first transition state in the aqueous cleavage of the Si-N bond of SiF-NH at a corner of the cage Si4(NH)6, whose other corners bear H (a cluster model of silicon nitride) by water, 3 further explicit waters, in pure water, associative path; at this point: Si-O forms and 3 H transfers by B3LYP-D4/C-PCM -> Si–N_LG distance (LG: leaving group) 1.813 Å, modulus of the imaginary frequency ωi 569 cm^-1, forming Si–O bond distance 1.781 Å, entering group–reaction centre–leaving group angle 87 degrees
a-InGaZnO₄ (low density, 5.24 g/cc), H atom (of a hydroxyl; nearest O at 0.998 and 1.67 Å; its O has Ga at 1.85 Å (which has 4 O), In at 2.15 Å (3 O)) at interstitial H (charge -1; as a hydroxyl; nearest metals Ga at 2.5 Å, Zn at 2.5 Å, In at 2.7 Å, Zn at 3.0 Å and In at 3.1 Å) by LAK on r²SCAN geometries (remark: such values missed their lab check, which had only other elements; a learned potential made the glass; it may ionize in a larger cell; metals trap two of the electrons, and in HSE06 such forms are almost never as stable as charge +1; includes a lasting rearrangement of the glass) -> ²H quadrupole coupling C_Q (eQV_zz/h) 0.195 MHz, quadrupolar asymmetry parameter ηQ 0.13
Ag [Fm3̄m], free-standing [111] NW (diameter 0.77 nm), 19 atoms per unit cell, T = 300 K, transport along the wire axis by PBEsol + non-self-consistent spin-orbit coupling on rescaled r²SCAN geometries (remark: not checked against measurements) -> ballistic conductance Gb 5.59 G₀, ballistic Landauer conductance per cross-sectional area G/A 0.961 ×10¹⁵ S/m², specific ballistic conductance (G/A) divided by its bulk value 1.09, conductivity ratio σ/σ_bulk assuming equal, constant relaxation times 0.785
antipolar Pbca HfO₂ (100) slab in vacuum (6 cation layers), Miller indices referred to a 10.0 × 5.2 × 5.0 Å cell, 1 HCl adsorbed per 26 Å² surface cell on each side by r²SCAN+rVV10 (remark: not checked against measurements; sensitive to the arrangement of H) -> magnitude of the vacuum-level step across the film 0.00 eV, Δ(E_vac − E_VBM) relative to the bare film (bulk VBM, mean of the two faces) 0.67 eV
isolated Ru adatom on 2 ML of pseudomorphic Mo on Ta(110) by DFT-PBEsol (remark: the same calculation in r2SCAN+rVV10 missed its lab check on metal adatoms; the added element's arrangement is assumed) -> adsorption energy relative to the free atom (negative = bound) -6.941 eV
a single W adatom on Mo(110) with Al in a quarter of its top layer by r²SCAN+rVV10 (remark: this method missed its lab check on metal adatoms; the added element's arrangement is assumed) -> adsorption energy relative to the free atom (negative = bound) -6.214 eV
Zr₂Ni₂In [P4/mbm], at the r2SCAN equilibrium geometry by HSE06 + Boltzmann transport with a constant relaxation time (remark: the same calculation in r2SCAN missed its lab check on Hall coefficients for a constant mean free path; so anisotropic that a polycrystal's value can lie far from the mean) -> ordinary Hall effect (OHE) coefficient in a weak a-axis magnetic field at 295 K (negative for electrons) 3.43 ×10⁻¹⁰ m³/C, normal Hall coefficient at 295 K in a weak magnetic field parallel to c (negative for n-type conduction) 10.9 ×10⁻¹⁰ m³/C, low-field ordinary Hall constant at 295 K, averaged over field directions (positive if hole-like) 5.92 ×10⁻¹⁰ m³/C
quartz (SiO₂) [P3₂21], Ge_Si–B_Si complex, charge +1, spin 1, about C1 symmetry, nucleus: O with 1 B at 1.45 Å and 1 Si at 1.68 Å, 2.36 Å from the atom with the most spin by DFT-HSE06 (remark: HSE06, which gave the structure, may spread the hole too far) -> p-projected spin magnetization within the atom's PAW sphere 0.440 electrons